Computed values

| Formula | Space group | System | Functional | Remark | Result | lab value |
|---|---|---|---|---|---|---|
| tetragonal NiTaSi2 | I4/mmm, tetragonal | P = 5 GPa | LDA | - | D(E) averaged from about 0.2 eV below to about 0.2 eV above EF 0.724 states/eV per atom; average Fermi velocity 3.080 10⁵ m/s | - |
| YCuTe2 | P3m1 | - | PET-MAD-S 1.6+D3(BJ) (machine-learned potential) | - | mean atomic volume 27.5 Å³/atom | - |
| orthorhombic Sb2Fe2P3Cl3 | Pmm2, orthorhombic | - | PBEsol | - | mean atomic volume 19.7 Å³/atom | - |
| hexagonal Y4ScInN6 | P-6m2, hexagonal | - | PBEsol | - | electron effective mass m* 0.28 m_e | - |
| Sr3Bi2O8 | R-3m | - | PBEsol | - | E_f -1.77 eV per atom | - |
| HfSSe | P2/m | - | vdW-DF-cx | - | mean atomic volume 23.0 Å³/atom | - |
| cubic CdSe | Fm-3m, cubic | - | PBE | without LO-TO splitting | highest phonon wavenumber at q = 0 (without LO–TO splitting) 81 cm^-1 | CdSe (wurtzite, P63mc): zone-centre TO phonon = 172 cm⁻¹ (single crystal, E1) |
| Sr2ZrRuO6 | I4/m | -4.5% biaxial strain in the (001) plane | HSE06 | doubtful: the run may have ended in a false, metastable or unconverged electronic or spin state | maximum site-projected spin moment 1.502 μB | - |